Relaxed structures from a DFT study of interstitial H near the interface of amorphous Al2O3 on β-Ga2O3(-201)

They can include metastable forms and reference structures, such as a clean host or a free molecule. Learned potentials proposed many of the starting structures, and made any amorphous part.

A periodic cell (Al48Ga60HO162, charge -1), relaxed in r2SCAN:
271
Lattice="10.5862 0 0 0.3246 10.5813 0 0 0 25.3893" pbc="T T T"
Al 0.453 9.896 0.004
Ga 5.96 8.66 0.128
Ga 3.667 6.637 0.198
Ga 9.88 2.255 0.323
Ga 7.836 0.12 0.43
Ga 1.686 4.237 0.363
O 3.369 4.837 0.818
O 5.435 6.923 0.799
O 7.594 9.058 1.05
O 0.997 2.67 1.05
O 0.388 5.496 1.069
O 4.752 9.931 1.109
O 9.598 0.454 1.173
O 3.87 1.888 1.233
O 6.198 3.993 1.166
O 8.376 6.106 1.165
O 6.65 1.408 1.278
O 2.607 7.668 1.283
O 10.48 8.474 1.313
O 1.847 10.404 1.297
O 8.816 3.359 1.427
Ga 6.452 5.864 2.021
Ga 4.329 3.747 2.079
Ga 2.073 1.594 2.206
Ga 1.034 7.16 2.228
Ga 8.688 8.005 2.188
Ga 3.204 9.256 2.166
Ga 5.064 0.774 2.415
Ga 7.268 2.879 2.486
Ga 9.383 4.925 2.475
Ga 10.842 10.097 2.613
O 4.933 5.29 3.133
O 2.765 3.189 3.17
O 7.119 7.341 3.165
O 3.311 0.372 3.295
O 5.499 2.51 3.336
O 9.89 6.701 3.259
O 7.663 4.623 3.362
O 2.068 6.018 3.43
O 4.285 8.174 3.421
O 1.489 8.822 3.403
O 0.629 1.066 3.472
O 9.26 9.433 3.458
O 6.452 10.241 3.515
O 8.324 1.749 3.609
O 10.523 3.914 3.574
Ga 3.78 6.482 3.956
Ga 5.984 8.52 4.019
Ga 10.011 2.248 4.148
Ga 1.662 4.342 4.067
Ga 7.793 0.084 4.16
Ga 3.188 0.528 5.149
Ga 9.752 6.888 5.13
Ga 5.373 2.651 5.192
Ga 7.557 4.773 5.209
Ga 1.378 8.962 5.243
O 4.891 0.962 5.718
O 9.264 5.212 5.726
O 0.848 7.285 5.738
O 3.065 9.438 5.749
O 7.071 3.085 5.751
O 4.224 3.849 5.943
O 1.495 4.492 5.934
O 6.409 5.969 5.948
O 3.666 6.609 5.865
O 5.861 8.712 5.902
O 7.685 0.262 5.999
O 2.06 1.724 5.964
O 9.873 2.394 5.997
O 8.607 8.063 5.951
O 10.792 10.176 5.981
Ga 4.099 8.36 6.941
Ga 0.504 1.143 6.994
Ga 8.106 2.035 7.014
Ga 2.68 3.261 6.981
Ga 10.292 4.151 6.984
Ga 4.853 5.39 6.95
Ga 1.902 6.241 6.953
Ga 7.053 7.497 6.968
Ga 9.233 9.597 6.994
Ga 6.254 10.491 6.976
O 9.317 0.79 8.007
O 6.546 1.454 8.006
O 0.92 2.914 7.996
O 8.732 3.583 8.01
O 3.108 5.036 7.988
O 0.351 5.67 8.002
O 5.279 7.136 7.979
O 2.528 7.789 7.954
O 7.46 9.241 7.994
O 4.715 9.9 7.98
O 1.548 0.072 8.214
O 3.73 2.199 8.206
O 5.899 4.328 8.21
O 8.092 6.431 8.213
O 10.278 8.531 8.215
Ga 3.244 0.516 8.77
Ga 5.408 2.657 8.8
Ga 7.581 4.771 8.812
Ga 9.783 6.859 8.799
Ga 1.388 8.97 8.78
Ga 9.194 0.941 9.869
Ga 0.789 3.075 9.86
Ga 2.98 5.184 9.862
Ga 5.171 7.282 9.851
Ga 7.347 9.395 9.861
O 0.311 1.383 10.396
O 2.496 3.496 10.395
O 4.676 5.611 10.427
O 6.867 7.71 10.412
O 9.044 9.832 10.405
O 5.857 0.026 10.603
O 3.122 0.666 10.625
O 8.034 2.149 10.627
O 10.213 4.274 10.624
O 4.003 8.473 10.61
O 1.258 9.117 10.633
O 5.296 2.803 10.659
O 7.473 4.921 10.672
O 1.826 6.377 10.654
O 9.671 7.022 10.659
Ga 1.354 0.316 11.631
Ga 4.643 10.014 11.634
Ga 6.48 1.562 11.658
Ga 3.532 2.448 11.669
Ga 8.666 3.69 11.67
Ga 5.7 4.564 11.719
Ga 0.26 5.802 11.69
Ga 7.889 6.667 11.713
Ga 2.456 7.906 11.673
Ga 10.088 8.768 11.672
O 1.98 1.854 12.627
O 10.704 10.325 12.616
O 4.731 1.208 12.713
O 6.934 3.341 12.747
O 4.125 3.997 12.668
O 6.321 6.108 12.693
O 8.525 8.214 12.658
O 2.878 9.646 12.664
O 7.523 0.473 12.82
O 9.72 2.607 12.826
O 1.305 4.714 12.839
O 9.122 5.457 12.765
O 0.69 7.573 12.794
O 5.686 8.936 12.826
O 3.468 6.879 12.947
Ga 9.217 0.929 13.362
Ga 0.82 3.043 13.404
Ga 7.365 9.386 13.428
Ga 2.963 5.189 13.474
Ga 5.165 7.3 13.491
Al 2.795 9.787 14.439
Al 4.671 1.26 14.527
Al 6.897 3.44 14.562
Al 9.14 5.556 14.595
Al 0.573 7.69 14.628
O 4.455 10.196 14.928
O 6.3 1.809 14.983
O 1.312 0.328 15.11
O 8.568 3.932 15.061
O 0.19 6.015 15.118
O 9.071 0.995 15.18
O 0.754 3.01 15.228
O 5.689 4.606 15.234
O 2.165 8.307 15.177
O 2.881 5.099 15.278
O 8.014 6.747 15.287
O 5.332 7.418 15.324
O 7.262 9.534 15.261
O 3.535 2.372 15.351
O 10.001 8.814 15.409
Al 1.854 1.774 16.012
Al 6.469 6.155 15.995
Al 7.312 0.733 16.118
Al 4.083 3.96 16.103
Al 9.649 2.822 16.24
Al 5.548 9.105 16.175
Al 10.526 10.416 16.203
Al 8.461 8.343 16.422
Al 1.35 5.203 16.487
O 5.623 0.181 17.046
O 7.964 2.318 17.012
Al 2.304 8.425 17.005
O 0.092 1.452 17.065
O 10.479 4.215 17.259
O 1.479 6.867 17.323
O 6.72 8.09 17.32
O 3.941 9.11 17.267
O 8.698 10.247 17.251
O 7.047 5.274 17.408
O 2.685 4.246 17.452
O 1.056 9.619 17.482
O 2.609 1.137 17.559
O 5.138 3.553 17.652
O 9.297 7.257 17.669
Al 4.071 0.193 17.917
Al 7.011 3.421 18.095
Al 1.045 0.709 18.401
Al 8.383 5.885 18.41
Al 3.859 4.107 18.727
Al 0.29 7.442 18.673
Al 7.788 0.496 18.845
O 8.478 4.157 19.009
Al 10.254 3.976 19.056
Al 6.639 8.21 19.107
O 6.636 1.886 19.155
O 0.734 2.475 19.465
O 10.551 5.82 19.461
O 2.108 7.858 19.617
O 4.375 0.405 19.675
O 4.227 5.535 19.678
O 7.54 6.772 19.714
O 4.931 8.275 19.728
O 7.537 9.592 19.716
O 9.16 0.66 19.897
O 10.283 8.578 19.926
O 1.196 0.05 19.981
O 3.559 2.891 19.974
Al 3.598 7.122 20.135
Al 5.242 2.035 20.283
Al 1.961 2.978 20.709
H 10.388 3.946 20.747
Al 1.236 9.024 20.81
Al 4.396 9.659 20.78
Al 10.569 1.154 20.927
Al 9.049 9.567 20.882
O 5.844 3.685 20.996
Al 0.257 5.561 21.213
Al 5.05 5.264 21.353
Al 7.981 6.51 21.411
O 1.835 4.606 21.535
O 4.053 6.809 21.831
O 2.902 9.347 21.773
O 1.54 1.801 21.912
O 0.843 7.11 21.947
O 8.615 8.052 21.947
O 10.585 10.184 21.95
O 5.385 1.447 21.988
O 9.139 5.285 21.983
O 6.391 6.253 22.059
O 5.514 9.287 22.096
O 9.494 2.167 22.246
O 8.12 10.55 22.318
Al 6.138 0.035 22.749
Al 5.618 3.102 22.775
O 4.35 4.401 22.816
Al 5.456 7.613 22.829
Al 8.878 3.71 22.889
Al 2.682 4.741 23.095
Al 9.237 0.619 23.216
O 7.191 3.663 23.524
Al 1.72 1.694 23.642
Al 3.07 9.357 23.553
Al 0.94 7.281 23.658
Al 8.607 8.253 23.695
O 6.895 7.928 24.009
O 3.027 0.49 24.087
O 2.062 3.384 24.087
O 2.168 6.063 24.207
O 4.242 8.118 24.204
O 1.486 8.872 24.228
O 0.235 0.989 24.349
O 9.843 7.015 24.263
O 5.261 2.375 24.42
O 9.759 4.084 24.431
O 9.386 9.701 24.415
O 6.175 10.46 24.507
O 8.25 1.639 24.692
Al 4.462 0.933 25.136
Al 6.807 2.84 25.157
Al 9.567 5.619 25.293

A periodic cell (Al48Ga60HO162, charge -1), relaxed in r2SCAN:
271
Lattice="10.5862 0 0 0.3246 10.5813 0 0 0 25.3893" pbc="T T T"
Al 0.472 9.945 0.035
Ga 5.973 8.677 0.118
Ga 9.856 2.337 0.228
Ga 3.677 6.649 0.204
Ga 7.854 0.141 0.448
Ga 1.681 4.225 0.439
O 3.363 4.852 0.839
O 5.44 6.938 0.799
O 7.601 9.075 1.05
O 0.957 2.673 1.089
O 0.364 5.489 1.053
O 8.375 6.111 1.143
O 4.759 9.936 1.119
O 9.602 0.468 1.186
O 3.865 1.895 1.249
O 6.175 4 1.191
O 6.641 1.414 1.289
O 2.613 7.674 1.295
O 10.486 8.48 1.32
O 1.855 10.419 1.33
O 8.798 3.367 1.42
Ga 6.452 5.865 2.014
Ga 4.332 3.75 2.089
Ga 2.06 1.594 2.215
Ga 1.029 7.173 2.23
Ga 8.691 8.004 2.169
Ga 3.21 9.264 2.17
Ga 5.063 0.779 2.42
Ga 9.381 4.929 2.445
Ga 7.263 2.882 2.486
Ga 10.831 10.109 2.626
O 4.933 5.298 3.145
O 2.755 3.196 3.173
O 7.122 7.343 3.159
O 3.314 0.375 3.307
O 5.496 2.51 3.35
O 9.887 6.7 3.252
O 7.665 4.628 3.36
O 2.057 6.024 3.433
O 4.28 8.18 3.434
O 1.482 8.823 3.41
O 0.63 1.064 3.504
O 9.256 9.427 3.467
O 6.446 10.243 3.528
O 8.314 1.754 3.619
O 10.508 3.928 3.58
Ga 3.773 6.485 3.951
Ga 5.987 8.517 4.011
Ga 10.004 2.256 4.138
Ga 1.649 4.347 4.066
Ga 7.791 0.083 4.156
Ga 9.749 6.88 5.118
Ga 3.189 0.52 5.152
Ga 5.375 2.643 5.198
Ga 7.558 4.767 5.2
Ga 1.377 8.953 5.243
O 4.887 0.957 5.735
O 9.258 5.212 5.738
O 0.841 7.279 5.746
O 7.069 3.085 5.764
O 3.059 9.434 5.763
O 1.491 4.485 5.937
O 3.66 6.601 5.868
O 5.861 8.702 5.902
O 7.685 0.254 6.001
O 2.063 1.713 5.974
O 9.87 2.389 5.996
O 4.223 3.838 5.95
O 6.409 5.958 5.951
O 8.608 8.051 5.953
O 10.792 10.163 5.99
Ga 4.851 5.38 6.944
Ga 4.098 8.348 6.937
Ga 0.502 1.135 6.985
Ga 8.107 2.025 7.009
Ga 2.678 3.251 6.978
Ga 10.289 4.142 6.981
Ga 1.899 6.232 6.951
Ga 7.053 7.485 6.959
Ga 9.232 9.585 6.987
Ga 6.255 10.478 6.973
O 9.317 0.778 8.006
O 6.55 1.44 8.011
O 0.918 2.902 7.996
O 8.734 3.569 8.018
O 3.105 5.024 7.989
O 0.352 5.657 8.009
O 5.277 7.122 7.978
O 2.528 7.776 7.961
O 7.46 9.227 7.994
O 4.718 9.884 7.987
O 1.541 0.066 8.222
O 3.724 2.191 8.214
O 5.892 4.321 8.216
O 8.084 6.424 8.221
O 10.27 8.524 8.224
Ga 3.242 0.504 8.761
Ga 5.407 2.644 8.79
Ga 7.578 4.759 8.803
Ga 9.78 6.846 8.792
Ga 1.384 8.96 8.771
Ga 5.17 7.262 9.842
Ga 9.195 0.92 9.861
Ga 0.787 3.054 9.853
Ga 2.979 5.162 9.856
Ga 7.348 9.372 9.854
O 0.307 1.367 10.406
O 2.49 3.478 10.402
O 4.671 5.596 10.433
O 6.862 7.693 10.421
O 9.04 9.816 10.415
O 5.861 0.002 10.605
O 3.123 0.645 10.622
O 8.036 2.124 10.627
O 10.213 4.251 10.625
O 4.005 8.451 10.613
O 1.256 9.099 10.631
O 5.296 2.78 10.653
O 7.47 4.902 10.671
O 1.825 6.351 10.658
O 9.667 7 10.659
Ga 1.354 0.29 11.625
Ga 6.483 1.537 11.647
Ga 4.643 9.994 11.624
Ga 3.534 2.42 11.657
Ga 8.667 3.667 11.657
Ga 5.7 4.54 11.707
Ga 0.258 5.776 11.684
Ga 7.889 6.643 11.709
Ga 2.454 7.884 11.661
Ga 10.085 8.746 11.665
O 1.987 1.82 12.631
O 10.706 10.298 12.625
O 4.734 1.182 12.71
O 6.933 3.308 12.735
O 4.128 3.967 12.658
O 6.322 6.081 12.701
O 8.527 8.187 12.663
O 2.876 9.621 12.665
O 7.524 0.456 12.83
O 9.715 2.59 12.827
O 1.3 4.688 12.843
O 9.118 5.428 12.767
O 0.686 7.549 12.784
O 5.687 8.923 12.826
O 3.464 6.858 12.941
Ga 9.22 0.912 13.355
Ga 0.824 3.011 13.391
Ga 7.369 9.365 13.422
Ga 2.967 5.161 13.451
Ga 5.159 7.287 13.466
Al 2.793 9.748 14.438
Al 4.67 1.221 14.519
Al 6.893 3.392 14.537
Al 9.141 5.513 14.594
Al 0.566 7.658 14.606
O 4.454 10.161 14.929
O 6.3 1.77 14.988
O 1.298 0.267 15.136
O 8.553 3.892 15.069
O 0.192 5.987 15.106
O 9.088 0.995 15.186
O 0.742 2.928 15.214
O 5.67 4.544 15.194
O 2.169 8.253 15.159
O 2.886 5.062 15.255
O 8.01 6.693 15.305
O 5.335 7.393 15.31
O 7.267 9.508 15.258
O 3.527 2.321 15.35
O 9.987 8.774 15.394
Al 6.429 6.085 15.911
Al 1.857 1.729 16.015
Al 7.303 0.699 16.131
Al 4.068 3.91 16.1
Al 9.649 2.757 16.222
Al 5.564 9.072 16.173
Al 10.499 10.374 16.18
Al 1.371 5.168 16.448
Al 8.461 8.317 16.433
O 5.634 0.154 17.047
O 7.967 2.283 17.045
Al 2.342 8.331 16.975
O 0.111 1.393 17.124
O 10.512 4.18 17.186
O 8.723 10.225 17.243
O 1.506 6.799 17.326
O 6.758 8.108 17.343
O 3.954 9.065 17.254
O 2.67 4.192 17.416
O 6.896 5.286 17.395
O 1.04 9.483 17.445
O 2.604 1.044 17.547
O 5.102 3.52 17.652
O 9.319 7.199 17.686
Al 4.094 0.156 17.927
Al 6.977 3.414 18.094
Al 1.073 0.447 18.302
Al 8.204 5.96 18.342
Al 3.822 4.12 18.725
Al 0.335 7.413 18.687
Al 7.802 0.545 18.857
Al 10.232 4.112 18.928
O 8.485 4.275 18.901
Al 6.644 8.269 19.128
O 6.624 1.921 19.167
O 10.758 5.743 19.546
O 2.119 7.915 19.597
O 4.379 0.439 19.672
O 4.163 5.575 19.65
O 7.515 6.811 19.722
O 4.938 8.35 19.706
O 7.552 9.637 19.717
O 9.166 0.674 19.907
O 0.463 2.867 19.868
O 3.453 2.906 19.941
O 10.306 8.56 19.923
O 1.175 0.157 19.963
Al 3.621 7.189 20.103
Al 5.201 2.065 20.29
Al 1.947 3.066 20.814
Al 4.434 9.713 20.81
Al 10.549 1.254 20.939
Al 1.241 9.081 20.867
Al 9.068 9.587 20.885
O 5.662 3.715 20.958
H 7.964 3.593 21.283
Al 0.403 5.865 21.3
Al 5.016 5.316 21.357
Al 8.039 6.469 21.402
O 1.723 4.668 21.658
O 4.103 6.883 21.789
O 2.937 9.426 21.771
O 1.658 1.801 21.943
O 9.396 5.405 21.929
O 8.628 8.05 21.93
O 10.625 10.182 21.929
O 5.415 1.474 21.987
O 0.986 7.373 22.001
O 6.428 6.24 22.052
O 5.574 9.312 22.088
O 9.656 2.12 22.329
O 8.162 10.552 22.329
Al 8.762 3.676 22.663
Al 6.178 0.074 22.76
Al 5.618 3.154 22.784
O 4.322 4.465 22.845
Al 5.512 7.634 22.82
Al 9.291 0.603 23.231
Al 2.658 4.742 23.187
O 7.143 3.733 23.61
Al 3.106 9.39 23.56
Al 1.738 1.702 23.668
Al 0.977 7.365 23.743
Al 8.635 8.267 23.681
O 6.928 7.936 24.01
O 3.046 0.505 24.115
O 2.06 3.388 24.157
O 2.183 6.116 24.227
O 4.276 8.137 24.189
O 9.872 7.021 24.254
O 1.539 8.934 24.289
O 0.267 0.988 24.389
O 5.24 2.387 24.423
O 9.7 4.05 24.374
O 9.428 9.697 24.415
O 6.18 10.469 24.51
O 8.233 1.628 24.686
Al 4.474 0.947 25.148
Al 6.791 2.866 25.16
Al 9.545 5.584 25.237

A periodic cell (Al48Ga60HO162, charge +1), relaxed in r2SCAN:
271
Lattice="10.5862 0 0 0.3246 10.5813 0 0 0 25.3893" pbc="T T T"
Al 0.473 9.944 0.034
Ga 5.983 8.697 0.144
Ga 3.695 6.666 0.238
Ga 7.847 0.157 0.425
Ga 9.895 2.258 0.366
Ga 1.71 4.245 0.441
O 3.402 4.859 0.81
O 5.466 6.949 0.78
O 7.623 9.088 1.033
O 1.007 2.678 1.071
O 0.429 5.533 1.067
O 4.778 9.967 1.101
O 9.607 0.478 1.179
O 6.213 4.031 1.175
O 8.405 6.143 1.169
O 6.669 1.449 1.263
O 3.892 1.917 1.251
O 2.617 7.705 1.279
O 10.498 8.502 1.31
O 1.862 10.437 1.314
O 8.806 3.395 1.396
Ga 6.463 5.891 2.035
Ga 4.349 3.77 2.101
Ga 2.088 1.609 2.239
Ga 8.703 8.032 2.195
Ga 3.219 9.282 2.18
Ga 1.051 7.191 2.252
Ga 5.076 0.8 2.441
Ga 7.28 2.905 2.508
Ga 9.383 4.954 2.49
Ga 10.855 10.116 2.637
O 4.945 5.318 3.132
O 2.77 3.22 3.162
O 7.129 7.368 3.153
O 3.326 0.385 3.304
O 5.515 2.527 3.345
O 9.906 6.719 3.263
O 7.675 4.642 3.369
O 2.086 6.033 3.425
O 4.301 8.188 3.412
O 1.502 8.835 3.41
O 0.64 1.084 3.485
O 9.271 9.452 3.456
O 6.471 10.255 3.506
O 8.344 1.763 3.598
O 10.533 3.926 3.557
Ga 3.793 6.501 3.971
Ga 5.997 8.537 4.026
Ga 1.667 4.364 4.077
Ga 7.806 0.102 4.166
Ga 10.024 2.267 4.162
Ga 9.762 6.88 5.141
Ga 3.2 0.517 5.167
Ga 5.385 2.645 5.21
Ga 7.568 4.766 5.224
Ga 1.389 8.951 5.257
O 4.905 0.951 5.718
O 9.278 5.2 5.726
O 0.861 7.272 5.74
O 7.087 3.075 5.752
O 3.078 9.425 5.751
O 4.227 3.84 5.942
O 1.499 4.484 5.938
O 6.412 5.961 5.946
O 3.673 6.603 5.871
O 8.611 8.054 5.947
O 5.869 8.707 5.903
O 7.694 0.256 6.003
O 2.066 1.713 5.966
O 9.879 2.387 6.004
O 10.798 10.165 5.98
Ga 4.858 5.378 6.949
Ga 4.104 8.347 6.95
Ga 0.51 1.129 6.992
Ga 8.112 2.021 7.022
Ga 2.684 3.248 6.979
Ga 10.296 4.138 6.995
Ga 1.905 6.228 6.963
Ga 7.059 7.485 6.964
Ga 9.239 9.583 6.991
Ga 6.261 10.477 6.982
O 9.323 0.769 8.008
O 6.552 1.438 8.011
O 0.925 2.893 7.999
O 8.737 3.566 8.018
O 3.111 5.015 7.989
O 0.356 5.654 8.009
O 5.283 7.117 7.979
O 2.533 7.773 7.961
O 7.465 9.221 7.993
O 4.721 9.885 7.985
O 1.547 0.056 8.22
O 3.728 2.183 8.209
O 5.897 4.313 8.212
O 8.089 6.416 8.215
O 10.275 8.515 8.221
Ga 3.244 0.499 8.766
Ga 5.407 2.639 8.793
Ga 7.58 4.754 8.807
Ga 9.782 6.84 8.795
Ga 1.387 8.952 8.775
Ga 5.173 7.238 9.845
Ga 9.199 0.894 9.864
Ga 0.792 3.028 9.857
Ga 2.981 5.136 9.858
Ga 7.349 9.346 9.855
O 0.308 1.343 10.416
O 2.492 3.454 10.412
O 4.672 5.572 10.438
O 6.862 7.669 10.429
O 9.038 9.793 10.422
O 3.121 0.626 10.628
O 8.04 2.095 10.634
O 10.215 4.222 10.63
O 4.003 8.424 10.613
O 1.254 9.075 10.635
O 6.186 10.555 10.61
O 5.293 2.759 10.657
O 7.471 4.877 10.674
O 1.825 6.322 10.658
O 9.664 6.971 10.662
Ga 1.352 0.263 11.629
Ga 6.48 1.51 11.639
Ga 4.638 9.967 11.617
Ga 3.53 2.394 11.665
Ga 8.668 3.639 11.653
Ga 5.696 4.511 11.705
Ga 0.259 5.746 11.68
Ga 7.89 6.61 11.71
Ga 2.454 7.854 11.652
Ga 10.084 8.716 11.662
O 10.705 10.265 12.636
O 4.73 1.153 12.714
O 1.986 1.788 12.652
O 6.926 3.275 12.732
O 4.128 3.938 12.677
O 6.325 6.044 12.712
O 8.528 8.152 12.669
O 2.873 9.591 12.664
O 7.51 0.435 12.845
O 9.707 2.57 12.847
O 9.113 5.387 12.778
O 0.68 7.51 12.777
O 5.67 8.898 12.836
O 1.292 4.664 12.859
O 3.454 6.83 12.95
Ga 9.214 0.884 13.34
Ga 0.82 2.985 13.394
Ga 7.361 9.332 13.397
Ga 2.961 5.135 13.455
Ga 5.155 7.25 13.453
Al 2.783 9.707 14.429
Al 4.659 1.187 14.512
Al 6.873 3.353 14.518
Al 9.13 5.456 14.598
Al 0.551 7.61 14.583
O 6.287 1.737 15.015
O 4.438 10.132 14.953
O 1.285 0.216 15.15
O 8.522 3.836 15.102
O 10.764 5.944 15.122
O 2.153 8.206 15.147
O 9.075 0.966 15.185
O 0.734 2.902 15.232
O 5.66 4.503 15.211
O 7.254 9.465 15.246
O 2.865 5.025 15.271
O 8.012 6.648 15.317
O 5.33 7.344 15.306
O 3.517 2.283 15.36
O 9.982 8.725 15.387
Al 6.431 6.044 15.909
Al 1.848 1.687 16.005
Al 7.304 0.62 16.086
Al 4.048 3.877 16.079
Al 5.56 9.017 16.15
Al 9.64 2.693 16.212
Al 10.492 10.323 16.161
Al 1.337 5.131 16.446
Al 8.459 8.264 16.411
Al 2.327 8.273 16.943
O 5.641 0.091 17.076
O 0.1 1.343 17.124
O 7.97 2.178 17.122
O 10.437 4.151 17.202
O 8.727 10.163 17.217
O 6.746 8.049 17.333
O 3.938 8.998 17.251
O 2.632 4.155 17.45
O 6.944 5.214 17.388
O 1.495 6.754 17.354
O 2.594 1.003 17.547
O 1.026 9.415 17.457
O 5.084 3.502 17.649
O 9.3 7.175 17.705
Al 4.067 0.082 17.883
Al 6.948 3.387 18.026
Al 1.062 0.391 18.283
Al 8.204 5.931 18.374
Al 3.817 4.114 18.712
Al 0.311 7.428 18.679
Al 7.81 0.572 18.765
Al 10.195 4.087 18.935
O 8.418 4.226 19.043
Al 6.638 8.284 19.099
O 6.589 1.943 19.197
O 10.67 5.74 19.557
O 2.092 7.891 19.634
O 4.324 0.383 19.652
O 4.204 5.546 19.678
O 7.478 6.807 19.733
O 4.927 8.315 19.708
O 7.54 9.665 19.683
O 9.145 0.722 19.865
O 0.492 2.875 19.859
O 10.285 8.591 19.922
O 1.169 0.161 19.956
O 3.567 2.948 20.038
Al 3.597 7.165 20.096
Al 5.133 1.92 20.22
H 6.908 3.814 20.637
Al 1.966 3.068 20.822
Al 4.383 9.659 20.798
Al 10.54 1.281 20.894
O 5.987 3.822 20.943
Al 1.214 9.095 20.861
Al 9.047 9.646 20.854
Al 0.331 5.823 21.299
Al 5.048 5.396 21.35
Al 8.012 6.551 21.411
O 1.689 4.669 21.649
O 9.234 5.256 21.847
O 4.094 6.89 21.801
O 2.901 9.417 21.782
O 8.645 8.084 21.941
O 10.592 10.261 21.911
O 5.411 1.545 21.952
O 1.601 1.824 21.954
O 0.898 7.328 22.001
O 6.426 6.279 22.094
O 5.548 9.352 22.074
O 9.512 2.239 22.23
O 7.816 0.032 22.297
O 4.308 4.356 22.639
Al 6.163 0.103 22.744
Al 5.617 3.124 22.846
Al 8.924 3.752 22.932
Al 5.502 7.692 22.852
Al 9.267 0.669 23.216
Al 2.675 4.76 23.151
O 7.205 3.708 23.491
Al 3.104 9.421 23.574
Al 1.753 1.727 23.684
Al 0.996 7.37 23.736
Al 8.643 8.303 23.699
O 6.929 7.989 24.002
O 3.072 0.542 24.105
O 2.103 3.416 24.141
O 2.235 6.139 24.188
O 9.88 7.05 24.243
O 4.282 8.181 24.19
O 1.528 8.957 24.264
O 0.249 1.038 24.354
O 5.285 2.43 24.447
O 9.786 4.167 24.421
O 9.418 9.749 24.399
O 6.208 10.521 24.493
O 8.278 1.687 24.677
Al 4.497 0.963 25.175
Al 6.851 2.878 25.201
Al 9.607 5.674 25.315
